{"formula": "gas-phase reaction CH2CCHCHCHCCH → CHCCHCCHCCH + H2", "xc": "rev-vdW-DF2//PBE0-D3(BJ)", "remark": "the same calculation in ωB97M-V missed its lab check on main-group barriers", "activation enthalpy at 298 K (one step) [kJ/mol]": 324.8}
{"formula": "bimolecular gas-phase exchange GaH2(CH3) + SiH4 → GaH3 + SiH3CH3", "xc": "PBE0-D3(BJ)//ωB97X-D3(BJ)", "remark": "not checked against measurements", "activation enthalpy at 298 K (from separated reactants, singlet path) [kJ/mol]": 97.3}
{"formula": "NiCl2 + SiCl2 → Ni(SiCl3)Cl (insertion, gas phase)", "xc": "r2SCAN-D4//ωB97X-D3(BJ)", "remark": "the same calculation in ωB97M-V missed its lab check on activation energies; spin-contaminated", "activation enthalpy at 298 K (from separated reactants, singlet path) [kJ/mol]": -40.3}
{"formula": "protolytic elimination of HF from ZrF4 + HBr to form ZrBrF3 in the gas phase", "xc": "PBE0-D3(BJ)//ωB97X-D3(BJ)", "remark": "the same calculation in ωB97M-V missed its lab check on activation energies; the saddle lies below the separated products", "activation enthalpy at 298 K (from separated reactants, singlet path) [kJ/mol]": 9.7}